Calculated properties

1. monoclinic Cu3(SeO3)2I2 [C2/m, no. 12]: r2SCAN+rVV10 shifted to the HSE06 gap index of refraction at 40° to the a-axis for a wavelength of 589 nm 1.98, n(589 nm) at 26° from c 2.74, RI at 589 nm (along b) 2.84
2. monoclinic C12N2F10 [C2/c, no. 15]: r2SCAN+rVV10 shifted to the HSE06 gap index of refraction at 47° to the a-axis for a wavelength of 589 nm 1.43, RI at 589 nm (along b) 1.90, n(589 nm) at 40° from c 2.67
3. tetragonal KBr2F11 [I4/mcm, no. 140]: r2SCAN shifted to the HSE06 gap real part of the refractive index at 589 nm with the electric field perpendicular to c 1.70, index of refraction for c-polarized light (589 nm) 1.65
4. triclinic Li4Mn3Fe(BO3)4 [P1, no. 1]: r2SCAN+U shifted to the HSE06 gap n(589 nm) at 18° from c 1.73, index of refraction at 53° to the a-axis for a wavelength of 589 nm 1.77, refractive index at 589 nm in a direction 22° from the b axis 1.77
5. hexagonal Fr2NaAs [P63/mmc, no. 194]: r2SCAN shifted to the HSE06 gap + spin-orbit coupling real part of the refractive index at 589 nm with the electric field perpendicular to c 2.63, index of refraction for c-polarized light (589 nm) 3.19
6. triclinic LiV3O6(TeO3)2 [P-1, no. 2]: r2SCAN shifted to the HSE06 gap refractive index at 589 nm in a direction 22° from the b axis 2.28, index of refraction at 44° to the a-axis for a wavelength of 589 nm 2.35, n(589 nm) at 29° from c 2.55
7. monoclinic K2MgPuSe4 [P2/m, no. 10]: r2SCAN+rVV10 shifted to the HSE06 gap n(589 nm) at 41° from c 2.37, RI at 589 nm (along b) 2.65, index of refraction at 23° to the a-axis for a wavelength of 589 nm 2.96
8. EuBiV2O8 [I-4m2]: r2SCAN shifted to the HSE06 gap real part of the refractive index at 589 nm with the electric field perpendicular to c 2.05, index of refraction for c-polarized light (589 nm) 2.31
9. LaSb3S6 [P21/m]: r2SCAN+rVV10 shifted to the HSE06 gap index of refraction at 34° to the a-axis for a wavelength of 589 nm 3.10, RI at 589 nm (along b) 3.56, n(589 nm) at 44° from c 3.61
10. orthorhombic TlCaCl3 [Cmcm, no. 63]: r2SCAN+rVV10 shifted to the HSE06 gap a-axis refractive index at 589 nm 1.92, RI at 589 nm (along b) 1.92, index of refraction for c-polarized light (589 nm) 1.91
11. triclinic HgGeS3 [P-1, no. 2]: r2SCAN+rVV10 shifted to the HSE06 gap refractive index at 589 nm in a direction 32° from the b axis 2.45, n(589 nm) at 39° from c 2.59, index of refraction at 26° to the a-axis for a wavelength of 589 nm 2.80
12. Cs2Se [Fdd2]: r2SCAN+rVV10 shifted to the HSE06 gap a-axis refractive index at 589 nm 2.09, RI at 589 nm (along b) 2.05, index of refraction for c-polarized light (589 nm) 2.06
13. trigonal Sn2GeBr6 [P-3m1, no. 164]: r2SCAN+rVV10 shifted to the HSE06 gap real part of the refractive index at 589 nm with the electric field perpendicular to c 2.52, index of refraction for c-polarized light (589 nm) 2.45
14. Ca2V(HPO4)2(PO4)·H2O [C2/c]: r2SCAN+U shifted to the HSE06 gap a-axis refractive index at 589 nm 1.64, RI at 589 nm (along b) 1.68, refractive index along c* at a wavelength of 589 nm 1.68
15. tetragonal AgCuHgSiS4 [I-4, no. 82]: r2SCAN shifted to the HSE06 gap real part of the refractive index at 589 nm with the electric field perpendicular to c 3.02, index of refraction for c-polarized light (589 nm) 2.82
16. CaSn2O3 [Pnma]: r2SCAN+rVV10 shifted to the HSE06 gap a-axis refractive index at 589 nm 2.70, RI at 589 nm (along b) 2.49, index of refraction for c-polarized light (589 nm) 2.53
17. orthorhombic Ca7TiN6 [Ibam, no. 72]: r2SCAN shifted to the HSE06 gap a-axis refractive index at 589 nm 2.56, RI at 589 nm (along b) 2.54, index of refraction for c-polarized light (589 nm) 2.48
18. orthorhombic C5H4Cl2N2O [Pna21, no. 33]: r2SCAN+rVV10 shifted to the HSE06 gap a-axis refractive index at 589 nm 1.87, RI at 589 nm (along b) 1.61, index of refraction for c-polarized light (589 nm) 1.88
19. orthorhombic Cs2PbTa2O7 [Imm2, no. 44]: r2SCAN shifted to the HSE06 gap a-axis refractive index at 589 nm 2.11, RI at 589 nm (along b) 2.14, index of refraction for c-polarized light (589 nm) 2.10
20. monoclinic GaSi3C3N [Pm, no. 6]: r2SCAN shifted to the HSE06 gap RI at 589 nm (along b) 2.48, index of refraction for c-polarized light (589 nm) 2.48, a-axis refractive index at 589 nm 2.54
21. triclinic C14H11DyN2O11 [P-1, no. 2]: r2SCAN+rVV10 shifted to the HSE06 gap n(589 nm) at 22° from c 1.56, index of refraction at 22° to the a-axis for a wavelength of 589 nm 1.93, refractive index at 589 nm in a direction 30° from the b axis 2.03
22. orthorhombic MoO2Cl2·H2O [Pmn21, no. 31]: r2SCAN+rVV10 shifted to the HSE06 gap a-axis refractive index at 589 nm 2.25, RI at 589 nm (along b) 2.14, index of refraction for c-polarized light (589 nm) 1.96
23. triclinic CaFeV(P2O7)2 [P1, no. 1]: r2SCAN+U shifted to the HSE06 gap refractive index (589 nm, nearly ⊥ bc plane) 1.66, refractive index at 589 nm in a direction 31° from the b axis 1.77, n(589 nm) at 35° from c 1.92
24. rhombohedral KBi(SO4)2 [R32, no. 155]: r2SCAN shifted to the HSE06 gap + spin-orbit coupling real part of the refractive index at 589 nm with the electric field perpendicular to c 1.78, index of refraction for c-polarized light (589 nm) 1.83
25. KTbHgBr6 [P-31c]: r2SCAN+rVV10 shifted to the HSE06 gap real part of the refractive index at 589 nm with the electric field perpendicular to c 1.96, index of refraction for c-polarized light (589 nm) 1.91
26. triclinic C15H10F3N5O2 [P-1, no. 2]: r2SCAN+rVV10 shifted to the HSE06 gap n(589 nm) at 39° from c 1.65, index of refraction at 32° to the a-axis for a wavelength of 589 nm 2.06, refractive index at 589 nm in a direction 17° from the b axis 2.14
27. monoclinic ordered NaIn1.5Ga0.5Br3 [C2/m, no. 12]: r2SCAN+rVV10 shifted to the HSE06 gap index of refraction at 6° to the a-axis for a wavelength of 589 nm 2.40, RI at 589 nm (along b) 2.45, index of refraction at 589 nm almost perpendicular to the ab-plane 2.47
28. AsSeS [P21]: r2SCAN+rVV10 shifted to the HSE06 gap RI at 589 nm (along b) 2.88, n(589 nm) at 42° from c 3.08, index of refraction at 29° to the a-axis for a wavelength of 589 nm 3.26
29. rhombohedral Na2HgMnBr6 [R3, no. 146]: r2SCAN+U+rVV10 shifted to the HSE06 gap real part of the refractive index at 589 nm with the electric field perpendicular to c 2.12, index of refraction for c-polarized light (589 nm) 2.13
30. Cs2RbMgH5 [Immm]: r2SCAN shifted to the HSE06 gap a-axis refractive index at 589 nm 1.86, RI at 589 nm (along b) 1.80, index of refraction for c-polarized light (589 nm) 1.84
31. PbPuO5 [C2/c]: r2SCAN shifted to the HSE06 gap n(589 nm) at 15° from c 2.74, RI at 589 nm (along b) 2.88, index of refraction at 11° to the a-axis for a wavelength of 589 nm 2.92
32. triclinic LiCmW2O8 [P-1, no. 2]: r2SCAN shifted to the HSE06 gap index of refraction at 42° to the a-axis for a wavelength of 589 nm 2.07, n(589 nm) at 24° from c 2.11, refractive index at 589 nm in a direction 46° from the b axis 2.16